LaRuNAs (P4/nmm) by HSE06 -> mean density of states in a window of roughly ±0.2 eV centred on EF 0.237 states/eV per atom
SrAu2AgGe, (010) film, about 9 Å thick ({100} on the underlying tetragonal axes) by PBEsol -> mean density of states in a window of roughly ±0.2 eV centred on EF 0.432 states/eV per atom
Hf2Ti2BiSb (I4mm), (100) face, 4.0-Å-thick slab by r2SCAN -> mean density of states in a window of roughly ±0.2 eV centred on EF 1.085 states/eV per atom
Ta2Co2Al (P4/mbm), (100) face, 13.6-Å-thick slab by OFR2 -> mean density of states in a window of roughly ±0.2 eV centred on EF 0.757 states/eV per atom
Mg3Ir2Ag, slab model of the (110) surface, approximately 11 Å thick, indexed in the unit cell of the ordered structure by BEEF-vdW -> mean density of states in a window of roughly ±0.2 eV centred on EF 0.429 states/eV per atom
HfIrIn (P-62m), (10-10) surface, 8.8 Å film by PBEsol -> mean density of states in a window of roughly ±0.2 eV centred on EF 0.655 states/eV per atom
VPt3, slab model of the (001) surface, film thickness ca. 9 Å, {0001} surface in the underlying hexagonal setting, Ni substitution at the outermost Pt positions by PBEsol -> mean density of states in a window of roughly ±0.2 eV centred on EF 0.893 states/eV per atom, spin polarization ratio near the Fermi energy 34.15 %, largest atomic spin magnetic moment 0.746 Bohr magnetons
ZrTi4Ir (C2/m) by PBEsol -> mean density of states in a window of roughly ±0.2 eV centred on EF 1.226 states/eV per atom, G_Hill 62.29 GPa, Hill Young's modulus EH 162.4 GPa, VRH Poisson's ratio 0.303, longitudinal sound speed in the polycrystalline material 5.292 km/s, transverse sound velocity vt of the polycrystalline aggregate 2.811 km/s